First-principles data

r2SCAN meta-GGA gives the fcc Cu Σ7(321)[1̄11] symmetric tilt GB with Mg solute (substituted for Cu, areal solute concentration 1.05 atoms/nm²) a nearest-neighbor Mg-Cu distance (shortest) of 2.57 Å, a Q_Bader of solute Mg of 1.60 e and a segregation-induced normal expansion of the grain boundary, relative to the undecorated boundary of 0.05 Å.